SrLaScO4 (space group Cmc21, orthorhombic), electron carriers
functional: r2SCAN+SOC
Seebeck coefficient at 600 K (doping 1e+18 per cm³): -628 μV/K
Seebeck coefficient at 600 K (doping 1e+19 per cm³): -430 μV/K
Seebeck coefficient at 600 K (doping 1e+20 per cm³): -238 μV/K
Seebeck coefficient at 600 K (doping 1e+21 per cm³): -82 μV/K